PbBa$_{4}$O$_{5}$ in I4, tetragonal, biaxial ε$_{∥}$ = +3%, (001) plane; SCAN+rVV10; strain energy 14.57 meV atom⁻¹; avg. in-plane stress (+ = tension) 3.776 GPa
Ga$_{3}$InP$_{3}$Sb in Pm, monoclinic, +6.75% [010]/[100] shear strain; DFT (PBEsol); strain energy 12.34 meV atom⁻¹; shear stress τ 2.523 GPa
Si$_{3}$C$_{2}$ in Cm, monoclinic, biaxial ε$_{∥}$ = +0.8%, (001) plane; MEAM (force field) (remark: doubtful: it relaxed to a cell whose proportions differ from the given one's by over 8%); strain energy -0.977 meV atom⁻¹; avg. in-plane stress (+ = tension) -0.303 GPa
Mg2GeO4 in Imma, +2% uniaxial strain along [001]; GAM; strain energy 1.803 meV atom⁻¹; uniaxial stress σ (positive in tension) 3.011 GPa
Al2BP2As in I-4m2, -0.8% biaxial strain in the (001) plane; PET-OMat-S (machine-learned potential); strain energy 1.130 meV atom⁻¹; avg. in-plane stress (+ = tension) -1.250 GPa
Co$_{2}$CaSi$_{2}$ in I4/mmm, tetragonal, biaxial ε$_{∥}$ = +1.2%, (001) plane; PET-MAD-S 1.6 (machine-learned potential); strain energy 3.180 meV atom⁻¹; avg. in-plane stress (+ = tension) 2.827 GPa
AlGa$_{3}$P$_{2}$Sb$_{2}$ in Cmm2, orthorhombic, uniaxial [001] strain of +3%; BLYP; strain energy 5.083 meV atom⁻¹; uniaxial stress σ (positive in tension) 2.022 GPa
B2 TiCo in Pm-3m, +4.5% shear strain between [001] and [110]; MEAM (force field); strain energy 9.877 meV atom⁻¹; shear stress τ 5.644 GPa
Li2H6PtO6 in P-3, -2.25% biaxial strain in the (0001) plane, other dimensions held; rVV10; strain energy 3.374 meV atom⁻¹; avg. in-plane stress (+ = tension) -3.382 GPa
PbGe$_{3}$Si in Imm2, orthorhombic, uniaxial [010] strain of -1.5%; PET-MAD-S 1.6 (machine-learned potential); strain energy 1.470 meV atom⁻¹; uniaxial stress σ (positive in tension) -1.220 GPa
hexagonal BN, +2.4% [11-20]/[0001] shear strain; r2SCAN+rVV10; strain energy 0.095 meV atom⁻¹; shear stress τ 0.145 GPa
PbTl$_{2}$HgBr$_{4}$ in C2/m, monoclinic, biaxial ε$_{∥}$ = -1.5%, (010) plane; PET-OMat-S (machine-learned potential); strain energy 1.032 meV atom⁻¹; avg. in-plane stress (+ = tension) -0.309 GPa
Zn$_{2}$CdSeTe$_{2}$ in P2, monoclinic, uniaxial [010] strain of -1.2%; Stillinger-Weber (force field) (remark: doubtful: it relaxed to a cell whose proportions differ from the given one's by over 8%); strain energy 0.719 meV atom⁻¹; uniaxial stress σ (positive in tension) -0.720 GPa
AlAgSe$_{2}$ in P-4m2, tetragonal, +2.4% (001) biaxial strain, out-of-plane dimension fixed; r2SCAN meta-GGA; strain energy 10.50 meV atom⁻¹; avg. in-plane stress (+ = tension) 2.754 GPa
BaSe$_{3}$ in P-42$_{1}$m, tetragonal, uniaxial [100] strain of +3.6%; PET-MAD-S 1.6 (machine-learned potential); strain energy 3.741 meV atom⁻¹; uniaxial stress σ (positive in tension) 1.114 GPa
Al$_{2}$In$_{4}$NSbAs$_{4}$ in Pm, monoclinic, uniaxial [100] strain of +0.5%; r2SCAN+SOC; strain energy 0.152 meV atom⁻¹; uniaxial stress σ (positive in tension) 0.389 GPa